Y4Si2SeS [R3m] was studied in SevenNet-0 (machine-learned potential) (remark: without LO-TO splitting), where its highest zone-center phonon equals 318 cm⁻¹.

Within MACE-MPA-0 (machine-learned potential), BaSr2CaHf2Ti2O12 [R3m] (remark: without LO-TO splitting) is found to have a highest zone-center phonon of 846 cm⁻¹.

Within MACE-MPA-0 (machine-learned potential), PbCu2O2 [I41/amd] (remark: without LO-TO splitting) is found to have a highest zone-center phonon of 574 cm⁻¹.

Within PBEsol, the Ag-Rh-Ni-Al compound Ag3Rh3Ni6Al4 [Cm, No. 8] (remark: without LO-TO splitting) is found to have a highest zone-center phonon of 351 cm⁻¹.

Within MACE-MPA-0 (machine-learned potential), the ruthenium molybdenum nitride RuMoN2 [R-3m, No. 166] (remark: without LO-TO splitting) is found to have a highest zone-center phonon of 338 cm⁻¹.

Within MACE-MPA-0 (machine-learned potential), MnCr2SiSe6 [R3] (remark: without LO-TO splitting) is found to have a highest zone-center phonon of 248 cm⁻¹.

La5YAs6 [C2/m] was studied in SevenNet-0 (machine-learned potential) (remark: without LO-TO splitting), where its highest zone-center phonon equals 158 cm⁻¹.

Within HSE06, AgZrPd2 [P63/mmc] (remark: without LO-TO splitting) is found to have a highest zone-center phonon of 212 cm⁻¹.

Within MACE-MPA-0 (machine-learned potential), the Ba-Ir-Ga compound BaIr2Ga5 [Immm, No. 71] (remark: without LO-TO splitting) is found to have a highest zone-center phonon of 312 cm⁻¹.

BaLaRu2O6 [P4/mmm] was studied in PET-OMat-S (machine-learned potential) (remark: without LO-TO splitting), where its highest zone-center phonon equals 612 cm⁻¹.

K2SnH5F [I4mm] was studied in SevenNet-0 (machine-learned potential) (remark: without LO-TO splitting), where its highest zone-center phonon equals 1498 cm⁻¹.

Within r2SCAN, Np [P4/nmm, No. 129] (remark: without LO-TO splitting) is found to have a highest zone-center phonon of 151 cm⁻¹.

Within MACE-MPA-0 (machine-learned potential), the Co-Rh-Pt compound Co3Rh3Pt2 [Pmm2, No. 25] (remark: without LO-TO splitting) is found to have a highest zone-center phonon of 229 cm⁻¹.

PbTaNO2 [P4mm, No. 99] was studied in PBEsol (remark: without LO-TO splitting), where its highest zone-center phonon equals 692 cm⁻¹.

Ba2Hg2AsSbF2 [P4mm, No. 99] was studied in PET-MAD-S 1.6 (machine-learned potential) (remark: without LO-TO splitting), where its highest zone-center phonon equals 224 cm⁻¹.

the thallium manganese tin fluoride Tl4MnSnF12 [R-3m, No. 166] was studied in MACE-MPA-0 (machine-learned potential) (remark: without LO-TO splitting), where its highest zone-center phonon equals 558 cm⁻¹.

Ru2Co2Ni [I4mm] was studied in PET-OMat-S (machine-learned potential) (remark: without LO-TO splitting), where its highest zone-center phonon equals 247 cm⁻¹.

the calcium silver sulfide CaAg2S2 [P-3m1, No. 164] was studied in PBEsol (remark: without LO-TO splitting), where its highest zone-center phonon equals 259 cm⁻¹.

Within PET-OMat-S (machine-learned potential), the Ti-Ni compound Ti7Ni6 [R-3m, No. 166] (remark: without LO-TO splitting) is found to have a highest zone-center phonon of 344 cm⁻¹.

the La-Cu-Ga compound La3Cu4Ga4 [I-43m, No. 217] was studied in PET-OMat-S (machine-learned potential) (remark: without LO-TO splitting), where its highest zone-center phonon equals 255 cm⁻¹.

Within PET-OMat-S (machine-learned potential), the Co-Cu-Ag compound CoCu4Ag4 [I4/mmm, No. 139] (remark: not the ground state; without LO-TO splitting) is found to have a highest zone-center phonon of 199 cm⁻¹.

the Pu-Pt-In compound Pu2Pt2In [P4/mbm, No. 127] was studied in PET-OMat-S (machine-learned potential) (remark: not the ground state; without LO-TO splitting), where its highest zone-center phonon equals 125 cm⁻¹.

Within HSE06, Mo3Ru2Ni [P-6m2] (remark: without LO-TO splitting) is found to have a highest zone-center phonon of 257 cm⁻¹.

Zn3Cd3SSe5 [P3m1, No. 156] was studied in PET-OMat-S (machine-learned potential) (remark: without LO-TO splitting), where its highest zone-center phonon equals 297 cm⁻¹.